First-principles data

Within PBE+D3(BJ), trigonal Pd3P2S8 in P-3m1, no. 164 ((0001) biaxial strain, ε = -1.5%) is found to have a strain component in the direction normal to (0001) of 1.122 %. trigonal Sn3SiSe8 in P-3m1, no. 164 ((0001) biaxial strain, ε = -2.25%) was studied in PBE+D3(BJ), where its strain component in the direction normal to (0001) equals 2.001 %. Within r2SCAN, Ca3WO6 in R-3 (+1% biaxial strain in the (0001) plane) is found to have a strain component in the direction normal to (0001) of -1.072 %. trigonal Sn2SiGe3 in P3m1, no. 156 ((0001) biaxial strain, ε = -1%) was studied in PBEsol, where its strain component in the direction normal to (0001) equals 0.488 %. trigonal Si3CSn2 in P3m1, no. 156 ((0001) biaxial strain, ε = +4.5%) was studied in r2SCAN, where its strain component in the direction normal to (0001) equals -1.567 %. Within rVV10, trigonal Sc2Ge2Se2S3 in P3m1, no. 156 ((0001) biaxial strain, ε = -0.5%) is found to have a strain component in the direction normal to (0001) of 0.363 %. rhombohedral K2ClBr in R-3m, no. 166 ((0001) biaxial strain, ε = +1.6%) was studied in PBE, where its strain component in the direction normal to (0001) equals -1.550 %. Within rev-vdW-DF2, hexagonal MoSeTe in P-6m2, no. 187 ((0001) biaxial strain, ε = -1.2%) is found to have a strain component in the direction normal to (0001) of 0.594 %. trigonal ScSe in P-3m1, no. 164 ((0001) biaxial strain, ε = +1%) was studied in PBE+D3(BJ), where its strain component in the direction normal to (0001) equals -0.759 %. Within PBE, rhombohedral SnSiGe2 in R3m, no. 160 ((0001) biaxial strain, ε = +0.8%) is found to have a strain component in the direction normal to (0001) of -0.319 %. Within PBE+D3(BJ), trigonal WMoS3Se in P3m1, no. 156 ((0001) biaxial strain, ε = +2%) is found to have a strain component in the direction normal to (0001) of -0.668 %. Within PBE+D3(BJ), trigonal WMoSSe3 in P3m1, no. 156 ((0001) biaxial strain, ε = -3%) is found to have a strain component in the direction normal to (0001) of 1.187 %. Within PBE+D3(BJ), trigonal Hf2SSe3 in P-3m1, no. 164 ((0001) biaxial strain, ε = -1%) is found to have a strain component in the direction normal to (0001) of 0.381 %. Within PBE+D3(BJ), beta-GaS in P63/mmc (+1.5% biaxial strain in the (0001) plane) is found to have a strain component in the direction normal to (0001) of -0.766 %. Within LDA, rhombohedral Y2Sc5N7 in R-3m, no. 166 ((0001) biaxial strain, ε = +3%) is found to have a strain component in the direction normal to (0001) of -1.526 %. rhombohedral Ni2STe in R3m, no. 160 ((0001) biaxial strain, ε = -2.4%) was studied in PBE+D3(BJ), where its strain component in the direction normal to (0001) equals 3.424 %. hexagonal SiO2 in P6222, no. 180 ((0001) biaxial strain, ε = +3%) was studied in PBEsol, where its strain component in the direction normal to (0001) equals -3.719 %. ScIn3N4 in P3m1 (-0.8% biaxial strain in the (0001) plane) was studied in PBEsol, where its strain component in the direction normal to (0001) equals 0.785 %. 2H-MoTe2 in P63/mmc, no. 194 ((0001) biaxial strain, ε = +2%) was studied in rev-vdW-DF2, where its strain component in the direction normal to (0001) equals -1.030 %. Within rev-vdW-DF2, WC in R3m (-2.4% biaxial strain in the (0001) plane) is found to have a strain component in the direction normal to (0001) of 1.701 %. rhombohedral In3AlO6 in R3, no. 146 ((0001) biaxial strain, ε = -1.2%) was studied in PBEsol, where its strain component in the direction normal to (0001) equals 1.133 %. Within rev-vdW-DF2, trigonal ScGe2SbTe5 in P3m1, no. 156 ((0001) biaxial strain, ε = -1.5%) is found to have a strain component in the direction normal to (0001) of 1.184 %. Within r2SCAN, Au3Cu5Sb8 in P-3m1 (+2% biaxial strain in the (0001) plane) is found to have a strain component in the direction normal to (0001) of -1.732 %. Within PBEsol, In3Ga2AsSb4 in R3m (-0.8% biaxial strain in the (0001) plane) is found to have a strain component in the direction normal to (0001) of 0.472 %.